Q: What does DFT (LDA) give for Ge-doped, O-deficient polar orthorhombic Pca2_1 Hf0.5Zr0.5O2 with Ge on 3.12% of cation sites and uncompensated vacancies on 1.56% of O sites (zero external stress, single Zr16Hf15GeO63 SQS cell, concerted ferroelectric switching by O migration across the cation layers via Pbcm) (remark: not checked against measurements)?
A: The switching barrier is 140.1 meV per formula unit, the energy of the reversed state relative to the start, with the dopants left in place is 1.0 meV per formula unit and the spontaneous polarization (half the charge switched along c) is 68.1 μC/cm².

Task: estimate the HSE06 on r²SCAN+rVV10 geometries result for wurtzite ZnO with Mg on 33.3% of the cation sites ((0001) film at -1% biaxial strain, one quasi-random Zn32Mg16O48 cell, uniform polarization reversal through the layered hexagonal structure) (remark: not checked against measurements).
Answer: switching barrier 294.8 meV per formula unit

Task: estimate the DFT-PBEsol result for polar orthorhombic HfO2 (space group 29) with a cation-site Sn fraction of 6.25% (zero external stress, single Hf30Sn2O64 SQS cell, concerted ferroelectric switching by O migration across the cation layers via Pbcm) (remark: not checked against measurements).
Answer: switching barrier 168.6 meV per formula unit, energy of the reversed state relative to the start, with the dopants left in place 0.2 meV per formula unit and spontaneous polarization (half the charge switched along c) 69.2 μC/cm²

Task: estimate the DFT (LDA) result for polar orthorhombic (Pca21) ZrO2 with Y on 6.25% of the cation sites and Ta on 6.25% of the cation sites ((001) epitaxial film, biaxial strain of -2%, alloy modelled by one Zr28Y2Ta2O64 SQS, spatially uniform switching via a tetragonal structure) (remark: not checked against measurements).
Answer: switching barrier 31.4 meV per formula unit, energy of the reversed state relative to the start, with the dopants left in place -3.7 meV per formula unit and spontaneous polarization (half the charge switched along c) 60.8 μC/cm²